compound  symmetry  method  calculated lowest direct bandgap [eV]
VSi2O6  P-1, no. 2  HSE06  3.46